BiScO<sub>3</sub> (No. 14) by DFT-r2SCAN → hole effective mass at 4° from the normal to the ab plane 2.2 m₀, m*<sub>h</sub>,b 7.2 m₀, effective mass of holes at 4° to the a-axis 17 m₀
Mn3Si2Te6 (P-31c) by r2SCAN+rVV10 → hole effective mass in the ab plane 0.78 m₀, hole effective mass along [001] 0.62 m₀
MgMoO<sub>4</sub> (No. 13) by DFT-r2SCAN → hole effective mass at 3 degrees from the crystallographic c direction 2.2 m₀, m*<sub>h</sub>,b 2.9 m₀, m* of holes at 3° from the normal to (100) 3.7 m₀
Rb<sub>2</sub>SnAs<sub>2</sub>S<sub>6</sub> (No. 147) by r2SCAN+rVV10 → hole effective mass in the ab plane 1.7 m₀, hole effective mass along [001] 40 m₀
RbSrCdCl5 (C2/c) by r2SCAN+rVV10 → hole effective mass at 8° from the normal to the ab plane 4.0 m₀, m*<sub>h</sub>,b 12 m₀, effective mass of holes at 8° to the a-axis 15 m₀
K3Mg2VF9 (P-3m1) by r2SCAN+U → hole effective mass in the ab plane 29 m₀
HgZr<sub>2</sub>I<sub>4</sub> (No. 12) by r2SCAN+rVV10 → hole effective mass at 11° from the normal to the ab plane 0.59 m₀, m*<sub>h</sub>,b 1.2 m₀, effective mass of holes at 11° to the a-axis 1.4 m₀
orthorhombic-I ZrO<sub>2</sub> by DFT-r2SCAN → hole effective mass along [001] 1.8 m₀, hole mass along the a-axis 2.8 m₀, m*<sub>h</sub>,b 9.7 m₀
Y<sub>2</sub>SiO<sub>4</sub>(CO<sub>3</sub>) (No. 2) by DFT-r2SCAN → hole mass 38° off the (010) normal 2.9 m₀, effective mass of holes at 35° to the a-axis 10 m₀, hole effective mass at 18 degrees from the crystallographic c direction 32 m₀
CsCeS3 (C2/m) by r2SCAN+rVV10 → m*<sub>h</sub>,b 1.9 m₀, effective mass of holes at 3° to the a-axis 13 m₀
YOF (Pbca) by DFT-r2SCAN → hole mass along the a-axis 0.76 m₀, hole effective mass along [001] 3.6 m₀, m*<sub>h</sub>,b 24 m₀
C<sub>6</sub>H<sub>4</sub>N<sub>6</sub>O<sub>8</sub>Pb<sub>3</sub> (No. 15) by r2SCAN+rVV10 → effective mass of holes at 5° to the a-axis 3.3 m₀, m*<sub>h</sub>,b 22 m₀, hole effective mass at 5° from the normal to the ab plane 33 m₀
SrB<sub>2</sub>S<sub>4</sub> (No. 148) by DFT-r2SCAN → hole effective mass in the ab plane 4.2 m₀, hole effective mass along [001] 2.5 m₀
Rb<sub>2</sub>AgU<sub>3</sub>S<sub>8</sub> (No. 8) by r2SCAN+rVV10 → hole mass along the a-axis 1.0 m₀, m*<sub>h</sub>,b 5.5 m₀
Li2BiPuS4 (P2/m) by DFT-r2SCAN → hole effective mass at 14 degrees from the crystallographic c direction 18 m₀, m*<sub>h</sub>,b 45 m₀, m* of holes at 14° from the normal to (100) 50 m₀
ordered W<sub>0.75</sub>Mo<sub>0.25</sub>Te<sub>0.5</sub>Se<sub>1.5</sub> (No. 187) by r2SCAN+rVV10 → hole effective mass in the ab plane 0.61 m₀